Y7Pd2Se2 in Imm2 / r²SCAN / avg. Bader vol. (Y) 20.4 Å³ / avg. Bader vol. (Pd) 37.7 Å³ / avg. Bader vol. (Se) 32.9 Å³
monoclinic Ca3Co3(AsO4)4 in #14 / r2SCAN+U / avg. Bader vol. (Ca) 12.4 Å³ / avg. Bader vol. (Co) 10.7 Å³ / avg. Bader vol. (As) 7.7 Å³ / avg. Bader vol. (O) 15.6 Å³
monoclinic VPd8In2 in #12 / r²SCAN / avg. Bader vol. (V) 10.5 Å³ / avg. Bader vol. (Pd) 16.5 Å³ / avg. Bader vol. (In) 14.9 Å³
KBi(NO3)Cl3 in P21/c / r²SCAN / avg. Bader vol. (K) 21.4 Å³ / avg. Bader vol. (Bi) 19.5 Å³ / avg. Bader vol. (N) 5.8 Å³ / avg. Bader vol. (Cl) 30.9 Å³ / avg. Bader vol. (O) 15.3 Å³
orthorhombic ZrTiAl in #63 / r²SCAN / avg. Bader vol. (Zr) 18.9 Å³ / avg. Bader vol. (Ti) 14.6 Å³ / avg. Bader vol. (Al) 22.6 Å³
HfPdIn in P-62c / r²SCAN / avg. Bader vol. (Hf) 15.2 Å³ / avg. Bader vol. (Pd) 21.9 Å³ / avg. Bader vol. (In) 20.0 Å³
tetragonal Li2Sr3 in #136 / r²SCAN / avg. Bader vol. (Li) 5.4 Å³ / avg. Bader vol. (Sr) 40.6 Å³
trigonal Sr2AgAuBi2 in #156 / r2SCAN+rVV10 / avg. Bader vol. (Sr) 20.4 Å³ / avg. Bader vol. (Ag) 26.9 Å³ / avg. Bader vol. (Au) 31.2 Å³ / avg. Bader vol. (Bi) 38.3 Å³
orthorhombic HfPd8Sb2 in #71 / r²SCAN / avg. Bader vol. (Hf) 12.4 Å³ / avg. Bader vol. (Pd) 17.2 Å³ / avg. Bader vol. (Sb) 18.2 Å³
cubic InCr2S4 in #227 / r²SCAN / avg. Bader vol. (In) 20.2 Å³ / avg. Bader vol. (Cr) 10.3 Å³ / avg. Bader vol. (S) 24.8 Å³
tetragonal Au8Zn in #139 / r²SCAN / avg. Bader vol. (Au) 17.9 Å³ / avg. Bader vol. (Zn) 11.4 Å³
trigonal CeUVO6 in #163 / r2SCAN+U / avg. Bader vol. (Ce) 18.6 Å³ / avg. Bader vol. (U) 14.3 Å³ / avg. Bader vol. (V) 7.9 Å³ / avg. Bader vol. (O) 14.7 Å³
hexagonal Y2MgRu3 in #194 / r²SCAN / avg. Bader vol. (Y) 15.7 Å³ / avg. Bader vol. (Mg) 5.9 Å³ / avg. Bader vol. (Ru) 24.9 Å³
rhombohedral ordered NaIn0.75Al0.25Se2 in #166 / r²SCAN / avg. Bader vol. (Na) 9.7 Å³ / avg. Bader vol. (In) 16.5 Å³ / avg. Bader vol. (Al) 6.3 Å³ / avg. Bader vol. (Se) 34.9 Å³
orthorhombic Ca2RhO4 in #65 / r²SCAN / avg. Bader vol. (Ca) 11.8 Å³ / avg. Bader vol. (Rh) 11.9 Å³ / avg. Bader vol. (O) 15.3 Å³
C2H6N8O5 in P-1 / r2SCAN+rVV10 / avg. Bader vol. (C) 10.7 Å³ / avg. Bader vol. (H) 3.0 Å³ / avg. Bader vol. (O) 15.2 Å³ / avg. Bader vol. (N) 9.8 Å³
rhombohedral TlAsTe2 in #160 / r2SCAN+rVV10 / avg. Bader vol. (Tl) 31.6 Å³ / avg. Bader vol. (As) 20.2 Å³ / avg. Bader vol. (Te) 34.9 Å³
monoclinic YNbO4 in #12 / r²SCAN / avg. Bader vol. (Y) 13.3 Å³ / avg. Bader vol. (Nb) 9.5 Å³ / avg. Bader vol. (O) 16.6 Å³
orthorhombic YAg5Se4 in #71 / r²SCAN / avg. Bader vol. (Ag) 22.1 Å³ / avg. Bader vol. (Y) 15.5 Å³ / avg. Bader vol. (Se) 27.7 Å³
tetragonal Y2MoO6 in #142 / r²SCAN / avg. Bader vol. (Y) 12.4 Å³ / avg. Bader vol. (Mo) 9.4 Å³ / avg. Bader vol. (O) 13.6 Å³
Fe7Ge in I4/mmm / r²SCAN / avg. Bader vol. (Fe) 11.8 Å³ / avg. Bader vol. (Ge) 14.6 Å³
monoclinic CuCrTe4 in #12 / r2SCAN+rVV10 / avg. Bader vol. (Cu) 14.6 Å³ / avg. Bader vol. (Cr) 12.3 Å³ / avg. Bader vol. (Te) 31.5 Å³
tetragonal Y5Pd2Ag in #140 / r²SCAN / avg. Bader vol. (Y) 19.5 Å³ / avg. Bader vol. (Pd) 32.3 Å³ / avg. Bader vol. (Ag) 39.7 Å³
hexagonal Sc2Mg3Al3 in #187 / r²SCAN / avg. Bader vol. (Sc) 14.0 Å³ / avg. Bader vol. (Mg) 8.1 Å³ / avg. Bader vol. (Al) 32.0 Å³